Simulation summary

When a surface Hf atom (bonded to 6 O, and to N of the adsorbate; 1.4 Å below the adsorbate-free surface's top heavy atom) beside intact adsorbed HfCp(NMe2)3 on a-HfO<sub>2</sub> with OH coverage of 6.7 nm⁻² (0.84 nm⁻² coverage) is calculated with r2SCAN+rVV10 (remark: one small patch, and a learned potential made the glass; at best metastable, as a reacted form is lower; a bond of the surface opens), the shortest bond length Hf-O is 2.05 Å, the longest bond length Hf-O is 2.29 Å and the bond length Hf-N (to the adsorbate) is 2.33 Å.